{"formula": "Ag2 Ca1 Li2 Sb2", "sg": "R3̄m", "xc": "WC", "remark": "doubtful: it includes the strain energy of another functional's geometry", "formation energy [eV/atom]": -0.55}
{"formula": "C₁₄H₂₄CoN₂O₁₅P₄", "sg": "C2/c", "xc": "HSE06", "remark": "doubtful: the run may have ended in a false, metastable or unconverged electronic or spin state", "magnetization M [μB/atom]": 0.02}